Calculated properties

NiMnPd2O4 (C2/m, no. 12) by DFT (PBEsol) (remark: doubtful: it includes the strain energy of another functional's geometry) => formation energy -0.96 eV/atom
Ga2In2S2TeSe (P31m, no. 157) by PBEsol+D3(BJ) (remark: doubtful: it includes the strain energy of another functional's geometry) => formation energy -0.43 eV/atom
Zn4PdPtLi2 (R-3m, no. 166) by r²SCAN+rVV10 (remark: doubtful: it includes the strain energy of another functional's geometry) => formation energy -0.51 eV/atom
Heusler ZnCo2Ge by DFT (PBEsol) => formation energy -0.20 eV/atom
LiAuTe4 (P2/c, no. 13) by r2SCAN meta-GGA => formation energy -0.33 eV/atom
Al2YLaO6 (I-42m, no. 121) by SevenNet-0 (machine-learned potential) => formation energy -3.32 eV/atom
InGaAsSb (Cm) by vdW-DF-C09 => formation energy -0.13 eV/atom
Bi2Se3 (bismuth(III) selenide) (R-3m, no. 166) by LAK (remark: doubtful: it includes the strain energy of another functional's geometry) => formation energy 0.27 eV/atom [measured: formation enthalpy = -139.95 kJ/mol]
Sn2CdMgS4 (Amm2, no. 38) by MACE-MPA-0 (machine-learned potential) => formation energy -0.61 eV/atom
GaSBr (Pmmn) by r2SCAN meta-GGA (remark: doubtful: it includes the strain energy of another functional's geometry) => formation energy -0.83 eV/atom
NbW4C5 (P-6m2) by MACE-MPA-0 (machine-learned potential) => formation energy -0.13 eV/atom
InSc4AlN6 (C2/m, no. 12) by r2SCAN meta-GGA => formation energy -1.63 eV/atom
Mn2ZnSe4 (Fd-3m, no. 227) by DFT-LDA (remark: doubtful: it includes the strain energy of another functional's geometry) => formation energy -0.28 eV/atom
Pb4SnSe5 (I-4m2, no. 119) by DFT (PBEsol) => formation energy -0.28 eV/atom
PtRhW6 (P4/mmm, no. 123) by DFT (PBE) (remark: doubtful: it includes the strain energy of another functional's geometry) => formation energy 0.08 eV/atom
SnGaAg (I4mm, no. 107) by PET-OMat-S (machine-learned potential) => formation energy 0.05 eV/atom
PbAg2GeO4 (P-3m1, no. 164) by PBE+D3(BJ) (remark: doubtful: it includes the strain energy of another functional's geometry) => formation energy -0.62 eV/atom
ilmenite TiFeO3 (R-3) by DFT (PBEsol) => formation energy -2.30 eV/atom [measured: formation enthalpy = -1237.6 kJ/mol (trigonal, 298 K)]
AlGaLi2O4 (Pc, no. 7) by DFT (PBEsol) => formation energy -2.45 eV/atom
Mn2ScYO6 (P-3m1, no. 164) by r2SCAN meta-GGA (remark: doubtful: it includes the strain energy of another functional's geometry) => formation energy -3.00 eV/atom
SnWS2Se2 (P3m1) by rev-vdW-DF2 => formation energy -0.34 eV/atom
Ta2LiNaO6 (R32, no. 155) by DFT (PBE) => formation energy -2.65 eV/atom
CdZn5S6 (P3m1) by MS2 (remark: doubtful: it includes the strain energy of another functional's geometry) => formation energy -0.76 eV/atom
alpha-cristobalite silicon dioxide (P41212, no. 92) by r²SCAN+D3(BJ) (remark: doubtful: it includes the strain energy of another functional's geometry) => formation energy -3.05 eV/atom [measured: formation enthalpy = -909 kJ/mol, or -3.14 eV/atom (α-cristobalite, 298 K)]